Formula, Space group, System, Functional, Ionization energy [eV]
(101) BiTaCl₈ surface, Pnma, -, r2SCAN+rVV10, 8.17
Al2SiO5, C2/m, (11-2) surface, r2SCAN meta-GGA, 7.80
KNa2Sb, P-3m1, (0001) surface, r2SCAN meta-GGA, 1.90
(112̄0) Mn₆WO₁₂ surface, R3̄, -, r2SCAN meta-GGA, 5.20